spinel zinc rhodate / HSE06 / calculated min. direct gap 2.905 eV; vs expt.: band gap = 2.2 eV (spinel, approximate value)
ordered In$_{0.5}$Ga$_{0.5}$BN$_{2}$ [R3m] / MS0 / volume 9 A^3/atom
Rh$_{4}$Ni [Immm] / r2SCAN / density of states N(E) averaged over approximately E$_{F}$ ± 0.2 eV 1.459 states/eV per atom
TaPtAl [F-43m] / HSE12 / electron band mass 0.21 m_0